Calculated properties

- stack of α-In2Se3 (fourfold side down), α-In2Se3 (fourfold side up) and α-In2Se3 (fourfold side down) (bottom to top) in AbBcA CaBbC AbBcA stacking, stacking notation starts at the bottom, capitals mark anions: HSE06 on r2SCAN+rVV10 geometries (remark: not checked against measurements) layer 2 character of the conduction-band minimum (bottom layer = 1) 46 %, layer 3 character of the conduction-band minimum (bottom layer = 1) 42 %
- MoSe2/MoSe2/WSe2 trilayer (bottom to top) with AbA CaC AcA stacking, bottom-up stacking notation, uppercase anions, strained into a commensurate 1×1 cell: r2SCAN+rVV10 (remark: not checked against measurements) layer 2 character of the conduction-band minimum (bottom layer = 1) 61 %, layer 3 character of the conduction-band minimum (bottom layer = 1) 11 %